r2SCAN meta-GGA run on La4Pt3Sn (Pmm2, no. 25) finished: C44 = 28.6 GPa, C55 = 13.3 GPa, C66 = 34.1 GPa